{"formula": "tetragonal germanium dioxide", "case": "N–N complex (NO–NO), charge +2, C1 symmetry, atom: the other of the defect's two N, with 1 N and 1 Ge as neighbours", "xc": "DFT-r2SCAN", "Einstein frequency along the stiffest axis (all other atoms fixed) [1/cm]": 1148, "Einstein wavenumber along the intermediate principal axis (all other atoms fixed) [1/cm]": 755, "lowest vibrational wavenumber from the single-atom partial Hessian (all other atoms frozen) [1/cm]": 455}
{"formula": "α-cristobalite SiO₂(101) surface with 4.9 single silanol groups per nm²", "case": "band of the O-H stretch of hydrogen-bonded OH bonded to Si (one mode per cell) at the reacting site after the step O-HfCl3* + tBuOH → O-HfCl2(OtBu)* + HCl (earlier: HfCl4 binds at O-H and loses Cl as HCl), 1.6 nm² cell", "xc": "DFT-PBEsol", "remark": "the product may have lower forms", "bond length averaged over the stretching bonds [Å]": 1.006}